DFT results

| Compound | Case | Method | Remark | 1σ(ΔE_centroid) for O K-edge absorption over 32 sites [eV] | First-moment (centroid) shift ΔE of the O K-edge absorption versus the same atom in the defect-free host, mean for the 4 sites coordinated to 2 Ga and 1 Zn [eV] | First-moment (centroid) shift ΔE of the O K-edge absorption versus the same atom in the defect-free host, mean for the 3 sites coordinated to 1 Ga and 3 Zn [eV] | Shift of the O K-edge absorption centroid relative to the same atom without the defect, mean over the 3 sites bonded to 1 In, 1 Ga and 1 Zn [eV] | Shift of the O K-edge absorption centroid relative to the same atom without the defect, mean over the 7 sites bonded to 1 In, 1 Ga and 2 Zn [eV] | First-moment (centroid) shift ΔE of the O K-edge absorption versus the same atom in the defect-free host, mean for the 3 sites coordinated to 1 In and 3 Zn [eV] |
|---|---|---|---|---|---|---|---|---|---|
| amorphous oxide with a metal composition of In:Ga:Zn = 1:1:2 | O atom (of those within 4 Å) whose 1s level changes most at an O vacancy (charge 0) | r2SCAN with a full core hole | such values missed their lab check; a learned potential made the glass; some sites may ionize in a larger cell; some sites aren't minima in HSE06; some sites include a lasting rearrangement of the glass | 0.24 | 0.22 | -0.15 | 0.15 | -0.11 | 0.08 |